* amorphous InGaZnO_x (In/Ga/Zn molar ratio 2/1/2), Zn atom (bonded to 4 O; 3.41 Å from the defect) at an O vacancy holding two H (charge 0; as two H on metals; the missing O was bonded to 3 In and 1 Ga; nearest metals Ga at 1.9 Å, In at 2.3 Å, In at 2.6 Å, In at 2.6 Å and Ga at 3.3 Å): HSE06 on r2SCAN geometries (remark: such values missed their lab check; a learned potential made the glass) ⁶⁷Zn quadrupolar coupling constant C_Q 22.0 MHz
* an O vacancy with added F near the interface of amorphous Al2O3 on amorphous InGaZnO4, 5.1 Å into the amorphous Al2O3 from interface 2: HSE06 hybrid DFT (remark: one site in one model) net spin polarization N↑ − N↓ in charge state +1 0.00 μB, shortest bond length of the F atom, to Al, charge state +1 1.747 Å, Q(F) from IAO analysis, charge state +1 -0.48 e
* Al–Si co-doped polar o-phase Hf0.5Zr0.5O2 (Pca2_1) with Al on 12.5% and Si on 6.25% of cation sites, compensated by vacancies on 3.12% of O sites, 0 GPa, Hf13Zr13Al4Si2O62 quasirandom supercell, single configuration, single domain, 1-axis on the long axis, 3-axis on the polarization vector as defined from cubic fluorite: r2SCAN meta-GGA (remark: not checked against measurements; the polar phase is strongly distorted) e31 piezoelectric coefficient -1.88 C/m2, e32 piezoelectric coefficient -1.16 C/m2, e15 piezoelectric coefficient -0.41 C/m2, e24 piezoelectric coefficient 0.81 C/m2
* amorphous Ga2O3, O atom (bonded to 3 Ga; 3.12 Å from the defect) at an O vacancy (charge +2; the missing O was bonded to 3 Ga; nearest metals Ga at 2.1 Å, Ga at 2.4 Å, Ga at 3.0 Å, Ga at 3.2 Å and Ga at 3.5 Å): LAK on r2SCAN geometries (remark: such values missed their lab check; a learned potential made the glass; the structure isn't a minimum in HSE06; includes a lasting rearrangement of the glass) nuclear quadrupole coupling constant C_Q of ¹⁷O 4.71 MHz